{"formula": "reaction MoO2Br2(g) + 2 H2(g) + 2/3 NH3(g) → Mo(s) + 1/3 N2(g) + 2 HBr(g) + 2 H2O(g)", "xc": "ωB97M-V with measured sublimation enthalpies", "remark": "this method missed its lab check", "ΔrH(298 K) [eV]": -0.75}
{"formula": "the reaction Ir(acac)3(g) + 9 NH3(g) → Ir(s) + 9 HCN(g) + 6 CO(g) + 39/2 H2(g)", "case": "acac: acetylacetonate", "xc": "ωB97M-V with measured sublimation enthalpies", "remark": "this method missed its lab check", "ΔrH(298 K) [eV]": 22.37}
{"formula": "RuCl4(g) + 2 SiH4(g) → Ru(s) + 2 SiCl2(g) + 4 H2(g)", "xc": "ωB97M-V with measured sublimation enthalpies", "remark": "this method missed its lab check", "ΔrH(298 K) [eV]": -3.30}